Calculated properties

Formula & Space group & Theory & Result \\
\hline
Co₃P₂ (tricobalt diphosphide) & P-4m2, tetragonal & DFT (r2SCAN) & interband imaginary permittivity ε″ at 3 eV 15; interband imaginary permittivity ε″ at 5 eV 9.8 \\
Ti₄InGe₇ & I-4m2, tetragonal & DFT (r2SCAN) & interband imaginary permittivity ε″ at 0.5 eV 40; interband imaginary permittivity ε″ at 0.75 eV 47; interband imaginary permittivity ε″ at 1 eV 38; interband imaginary permittivity ε″ at 1.25 eV 36; interband imaginary permittivity ε″ at 1.5 eV 29; interband imaginary permittivity ε″ at 2 eV 30 \\
ScMgCuAu & F-43m & DFT (r2SCAN) & interband imaginary permittivity ε″ at 3 eV 8.0; interband imaginary permittivity ε″ at 5 eV 7.3 \\
SrPt₃Ge & Cmcm, orthorhombic & DFT (r2SCAN) & interband imaginary permittivity ε″ at 3 eV 12; interband imaginary permittivity ε″ at 5 eV 5.2 \\
HfTaCo & Fmmm, orthorhombic & DFT (r2SCAN) & interband imaginary permittivity ε″ at 3 eV 18; interband imaginary permittivity ε″ at 5 eV 8.8 \\
PdPt₂Ag₄ & R-3m, rhombohedral & DFT (r2SCAN) & interband imaginary permittivity ε″ at 0.5 eV 33; interband imaginary permittivity ε″ at 0.75 eV 29; interband imaginary permittivity ε″ at 1 eV 29; interband imaginary permittivity ε″ at 1.25 eV 20; interband imaginary permittivity ε″ at 1.5 eV 14; interband imaginary permittivity ε″ at 2 eV 14 \\
Tm₂NiSn₆ & Cmmm, orthorhombic & DFT (r2SCAN) & interband imaginary permittivity ε″ at 3 eV 18; interband imaginary permittivity ε″ at 5 eV 7.7 \\
NiCu₂Sn₄ & C2/m, monoclinic & DFT (r2SCAN) & interband imaginary permittivity ε″ at 0.5 eV 68; interband imaginary permittivity ε″ at 0.75 eV 55; interband imaginary permittivity ε″ at 1 eV 49; interband imaginary permittivity ε″ at 1.25 eV 44; interband imaginary permittivity ε″ at 1.5 eV 41; interband imaginary permittivity ε″ at 2 eV 27 \\